formula; space group; case; functional; remark; ⁶³Cu anisotropic hyperfine constant b (A∥ = a + 2b) [MHz]
α-quartz SiO2; P3221; C on Si's site next to interstitial Cu, charge +2, spin 1/2, about C1 symmetry, nucleus: Cu with 3 O at 1.80 to 2.14 Å and 1 Si at 2.61 Å, part of the defect and with the most spin; r²SCAN on HSE06 geometries; "transition-metal guests' couplings missed their lab check; the orbital term is left out, and may be large"; 239